Simulation summary

Q: What does SevenNet-l3i5 (machine-learned potential) give for the (110) surface of CsNa2Bi in Fm-3m (5.7 Å film) (remark: doubtful: the cells may differ in a second way, such as a distortion that only some of them made, so their differences needn't come from the stated change)?
A: The surface formation energy is -0.06 J m⁻².

Q: What does PET-OMat-S (machine-learned potential) give for a neutral Sn interstitial in InSnSe3 in P-1 (30-atom cell, from the pure elements)?
A: The defect formation energy is -0.41 eV.

Q: What does PET-OMat-S (machine-learned potential) give for hexagonal ZrSe in #194?
A: The volume per atom is 20.0 A^3/atom.

Task: estimate the DFT-HSE06 result for trigonal Cr2Mn(0001) surface in #164 (film thickness 12.2 Å) (remark: doubtful).
Answer: calculated band gap 0.00 eV

Q: What does DFT-HSE06 give for a neutral Fe-on-Pt antisite in Fe3Co4Pt in I4/mmm (32-atom cell, from the pure elements) (remark: doubtful: it includes the strain energy of another functional's geometry)?
A: The defect formation energy is -0.64 eV.

Q: What does DFT-PBEsol give for triclinic Cd2Zn3HgS5Te in #1?
A: The me* is 0.11 m0.

Task: estimate the DFT-HSE06 result for a (110) film of Zr3AlN (t ≈ 10 Å, outermost Al atoms replaced with Zn).
Answer: N(E) within ~0.2 eV of EF 0.579 states/eV per atom

Task: estimate the MS-B86bl result for O_N in cubic Hf3ZrCN3 in #221 (site fraction 1/12).
Answer: N(E) within ~0.4 eV of EF 0.270 states/eV per atom

Q: What does HISS give for orthorhombic MgCu2O4 in #74?
A: The largest local magnetic moment (spin contribution) is 0.831 μ_B.

Task: estimate the HISS result for tetragonal ZnAl(100) surface in #129 (film thickness 4.2 Å).
Answer: calculated band gap 0.00 eV

Q: What does DFT-HSE06 give for hexagonal Ta2MoN3(10-10) surface in #189 (film thickness 13.4 Å)?
A: The workfunction is 4.73 eV.

Q: What does rMS-RPBEl give for Sc substituting for Zr in Hf2ZrRhAu2Al3 in Amm2 (1 in 4) (remark: doubtful: it includes the strain energy of another functional's geometry)?
A: The substitutional energy is -0.04 eV.

Task: estimate the DFT-r2SCAN result for As_Nb in L12 NbRu3 (site fraction 1/8) (remark: doubtful).
Answer: substitutional energy 1.70 eV

Q: What does optB88-vdW give for Sr_Ca in hexagonal CaPtAs in #187 (25% Sr-doped)?
A: The N(E) within ~0.4 eV of EF is 0.474 states/eV per atom.

Task: estimate the DFT-r2SCAN result for orthorhombic LaPt2Ga in #62.
Answer: cell parameter a 7.304 Å, length of lattice vector b 4.259 Å and c-axis lattice parameter 10.70 Å

Q: What does DFT-PBEsol give for tetragonal CaScAu4 in #123?
A: The bulk modulus B0 is 104 GPa.